First-principles data

compound  symmetry  case  theory  remark  result  measured
SbAsP2  Cm  -  an independent-particle absorption spectrum (r²SCAN+rVV10, shifted to HSE06's gap)  -  Δn(589 nm) 1.072; index of refraction at 589 nm 4.46; calculated offset of the absorption edge above E$_g$ 0.02 eV  -
MAX-phase Ti$_2$GeC  -  -  DFT (PBEsol)  -  thermal pressure coefficient at 300 K (PBEsol) 3.82 MPa/K  -
orthorhombic ZnSiN2  Pna21  -  hybrid DFT (HSE06)  -  calculated smallest direct gap 5.17 eV  -
ScGeS$_3$  R-3  -  rev-vdW-DF2  -  net magnetization 0.0 Bohr magnetons per atom  -
Na$_3$In$_4$Te$_8$  P422  -  r²SCAN+rVV10  -  maximum phonon frequency ω$_{max}$ at the Gamma point (no NAC) 193 cm^-1; wavenumber of the softest optical phonon 34 cm^-1; frequency of Na vibrating in phase with its periodic images 90 cm^-1  -
KAuS2  C2/m  gap: HSE06, wavelength: 450, thickness: 500  r²SCAN+rVV10 with independent particles and HSE06's gap  -  polarization anisotropy of the absorption onset 2.34 eV; α at λ = 450 nm 1.63 per μm; theoretical maximum solar cell efficiency for a film 500 nm thick 6.7 %; independent-particle electronic dielectric constant 5.75  -
Dy2PbSi2S8  C2/c  -  DFT (r2SCAN)  without LO-TO splitting  highest optical phonon frequency at Γ 555 cm^-1  -
CuZn$_2$InSe$_4$  I-4  -  DFT (r2SCAN)  -  net magnetization 0.0 Bohr magnetons per atom  -
defect chalcopyrite HgGa2S4  I-4  temperature: 300  Boltzmann equation in PET-MAD, on a structure that the potential relaxed and DFT didn't  -  orientationally averaged κ$_{ph}$ at T = 300 K from the BTE with MLIP force constants 2.29 W m-1 K-1; lattice thermal conductivity (LTC) along the highest-LTC direction, MLFF-based BTE, 300 K 2.30 W m-1 K-1; smallest eigenvalue of κ$_{lat}$ (ML potential, phonon BTE, T = 300 K) 2.27 W m-1 K-1; lattice thermal conductivity anisotropy ratio κ$_{max}$/κ$_{min}$ at 300 K (BTE, machine-learned potential) 1.01; κ$_L$,avg (300 K, isotopically pure, BTE, MLIP) 2.31 W m-1 K-1; mean relative phonon linewidth at 300 K (BTE, machine-learning potential) 2.1 %  -
Sr$_3$O$_2$(O$_2$)  C2/m  -  DFT (r2SCAN)  -  mass density 4.83 g/cc; E$_{compound}$ − E$_{competing}$ phases 36 meV per atom  -
Li2Ca3Hf8N12  R-3m  -  r²SCAN+rVV10  -  atomic volume 12 Å³ per atom  -
Cu$_2$CdTiSe$_4$  I-42m  -  r²SCAN+rVV10  -  net magnetization 0.0 Bohr magnetons per atom  -
SrSb$_3$  Fm-3m  wavelength: 532, thickness: 10  PBEsol, for the best-conducting or the mean polarisation  -  first plasmon energy E$_p$ (best-conducting or mean polarisation) 13.61 eV  -
platinous oxide  P4$_2$/mmc  -  hybrid DFT (HSE06)  -  calculated smallest direct gap 1.09 eV; mass density 13.76 g/cc; E$_{compound}$ − E$_{competing}$ phases 10 meV per atom  density = 14.1 g/cm³
SnGeTeI$_2$  P3m1  -  hybrid DFT (HSE06)  -  calculated bandgap 1.3 eV  -
dicesium telluride  Pnma  -  r²SCAN+rVV10  -  net magnetization 0.0 Bohr magnetons per atom  -